First-principles data

* Ta(110) (clean surface), ordered monolayer of the carboxylic acid C19H38O2 (R-COOH → RCOO* + ½ H2, R = octadecyl), coverage 5.21 molecules nm⁻², 2 per surface cell: rev-vdW-DF2 (remark: a carboxylate has bent over, and binds through its carbon too) number of tail bonds in the gauche conformation 0 per cell, average number of bonds to the surface 7.5 per molecule, average O(molecule)–Ta(surface) bond distance 2.23 Å, average C(molecule)–Ta(surface) bond distance 2.42 Å
* the gas-phase reaction Te(OMe)2 + NH3 → Te(NH2)(OMe) + MeOH: transition-state theory on r²SCAN-D4//PBE0-D3(BJ) (remark: not checked against measurements; the barrier from the reactants' complex may be much higher) log10(k_obs/s⁻¹) under pseudo-first-order conditions, 100 Pa co-reactant, 200 °C -4.4, log10(k_obs/s⁻¹) under pseudo-first-order conditions, 100 Pa co-reactant, 300 °C -3.2, log10(k_obs/s⁻¹) under pseudo-first-order conditions, 100 Pa co-reactant, 400 °C -2.4
* gaseous (cyclopentadienyl)tris(dimethylamido)titanium (TiCp(NMe2)3), Ti atom (bonded to 3 N and 5 C), isolated molecule: HSE06 ΔSCF on r²SCAN+rVV10 geometries (remark: less sure for a transition metal in a compound) titanium 2p3/2 core-electron binding energy shift (ΔCEBE) from Ti bonded to 4 Cl in gaseous TiCl4 -4.30 eV
* Si-terminated C49-TiSi2(021) slab (cell edges a < c < b) with adsorbed SiH3SiH2: rev-vdW-DF2 (remark: this method missed its lab check) formation energy relative to SiH4(g) and H2(g) -1.06 eV
* corundum (Al2O3), C at the Al position, charge 0, spin 1/2, about C3 symmetry, nucleus: Al with 6 O at 1.76 to 2.19 Å, 2.95 Å from the atom with the most spin, mean of 3 alike: DD-PBE0 on HSE06 geometries N↑ − N↓ in the atom's Voronoi cell 0.003 electrons
* Co(CH2CHCH2)(CO)3/AlI3/H2 thermal ALD of CoAl (dosed in that order) on Al/Co-terminated CoAl(110), doses: 10 Pa for 2 s then 100 Pa for 10 s then 100 Pa for 10 s, with 5 s purges: a mean-field microkinetic model on optB88-vdW//rev-vdW-DF2 (worse than guessing on published processes) (remark: this model missed its lab check; growth from the precursor alone may be false; the model has no sink for the precursor's carbon, so any that stays limits growth; unlimited, CVD-like growth from an endless supply of gas, off the film's composition, with solid C favoured) net number of Al atoms deposited per unit area per cycle at 200 °C 0.017 atoms/nm², net number of Co atoms deposited per unit area per cycle at 200 °C 2.2 atoms/nm², net number of Al atoms deposited per unit area per cycle at 300 °C 0.12 atoms/nm², net number of Co atoms deposited per unit area per cycle at 300 °C 3.5 atoms/nm², net number of Al atoms deposited per unit area per cycle at 400 °C 2.7 atoms/nm², net number of Co atoms deposited per unit area per cycle at 400 °C 4.8 atoms/nm²
* a-InGaZnO4 cooled at a rate of 270 × 10¹² K/s, In atom (with a share of the trapped electrons; neighbours O at 2.04, 2.05, 2.23, 2.35 and 2.49 Å; nearest metal Ga at 3.00 Å; 2.1 Å from the defect) at an O vacancy (charge 0; the missing O was bonded to 2 In and 2 Zn; nearest metals Zn at 1.7 Å, In at 1.9 Å, In at 2.1 Å, Zn at 2.6 Å and Zn at 3.2 Å): r²SCAN (remark: not checked against measurements; a learned potential made the glass; with the core hole its sign may differ) In 1s binding energy shift in the initial-state approximation, relative to the In mean in the pristine film 0.57 eV, initial-state In 1s core-level binding energy shift relative to the same atom in the defect-free structure 0.54 eV
* theta-TaN (space group P-6m2), Zn on Ta's site next to a vacancy of Ta, in the lowest form on its migration path: GGA-PBEsol (remark: a doubtful electronic state; not checked against measurements) Ω_rel -4.3 Å3, on-site magnetic moment of the solute 0.0 μ_B, difference in total spin moment between the defective and perfect supercells, M(defect) − M(perfect) 0.0 μ_B
* reaction MoCpN(CO)2* → MoN(CO)2* + (Cp)* on Mo(110): rev-vdW-DF2 (remark: this method puts whole depositions too far uphill) reaction energy E_rxn, non-interacting separate adsorbates 0.70 eV
* gas-phase dissociative ionization e⁻ + WCp(CO) → WCp⁺ + CO + 2 e⁻: r²SCAN-D4//ωB97X-D3(BJ) (remark: not checked against measurements; a ground state's spin is unsure) thermochemical onset at 0 K 8.92 eV
* bare Cu(111), In atom (in ClIn; bonded to Cl, and to 3 Cu of the surface) of reacted InCl3 (split into ClIn (on Cu) and 2 × Cl (on Cu)), coverage 1.14 per nm²: r²SCAN on r²SCAN+rVV10 geometries (remark: other products may be lower) Bader atomic charge q(In) in the electronic ground state 0.82 e, Q_Bader of In (final state, incl. core-hole charge) 0.79 e, Bader electron gain ΔN of the adsorbate in response to core ionization (overestimates the transferred charge) 1.01
* BN (space group #216), Sb at the B position, q = +1, spin S = 1/2: r²SCAN off-center displacement of Sb 0.16 Å